Computed values

With PET-MAD-S 1.6 (machine-learned potential), we obtain for CuAg3S2 in No. 88 an E_f of -0.16 eV per atom.
Calculations on In2Zn2S2Se3 in No. 164 with rev-vdW-DF2 yield a lowest zone-center optical phonon frequency (negative if imaginary) of -84.09 cm⁻¹.
With PBEsol, we obtain for h-Al2Ti (biaxially strained by +2.25% in the (100) plane) a DOS within ~0.2 eV of E_F of 0.437 states/eV per atom, an E_strain of 10.55 meV/atom and an average in-plane normal stress (+ tensile, − compressive) of 4.646 GPa.
Calculations on HfGeO4 in No. 115 with HSE06@PBE yield a theoretical direct gap E_g,dir of 2.727 eV.
Calculations on C2H8IN in No. 12 (at a pressure of 1.5 GPa) with LDA (remark: doubtful) yield a directionally averaged hole effective mass (harmonic mean) of 1.508 m0.
Calculations on Pt9Pd2Mn in No. 123 with PBEsol yield a lowest zone-center optical phonon frequency (negative if imaginary) of 57.95 cm⁻¹.
Calculations on FePtPd3Cu3 in Pmm2 with r²SCAN yield a theoretical density of 11.65 g/cm3, a mean nearest-neighbor separation of 2.599 Å, a length of lattice vector a of 3.808 Å, a b-axis length of 3.852 Å, a lattice parameter c of 7.390 Å and a mean Cu-site bond distance (CN = 12) of 2.673 Å.
With PBEsol, we obtain for ZnTi2N in No. 166 (+2.4% uniaxial strain parallel to [1-100]) a DOS within ~0.2 eV of E_F of 0.671 states/eV per atom, an average electron speed at the Fermi level of 2.758 10⁵ m/s, an E_strain of 4.732 meV/atom and a uniaxial tensile stress (negative in compression) of 5.021 GPa.
With PET-MAD-S 1.6 (machine-learned potential), we obtain for CdAu2SiS3Te in No. 8 a bulk modulus B of 36 GPa.
With PBEsol, we obtain for weberite-type NbLa3O7 in No. 62 (biaxially strained by -1.2% in the (100) plane) (remark: without LO-TO splitting) an ω_max(Γ) of 808 cm⁻¹.
Calculations on Ni2CoRu in No. 44 with OFR2 yield a DOS within ~0.2 eV of E_F of 1.228 states/eV per atom, an average electron speed at the Fermi level of 2.484 10⁵ m/s, a spin polarization ratio near the Fermi energy of -19.69 % and a maximum spin magnetic moment on a single atom of 1.652 μ_B.
With PBEsol, we obtain for SnRuMn2 in No. 216 (parallel (FM) spin order) a DOS within ~0.4 eV of E_F of 1.267 states/eV per atom, a spin polarization ratio near the Fermi energy of -9.15 % and a maximum spin magnetic moment on a single atom of 3.102 μ_B.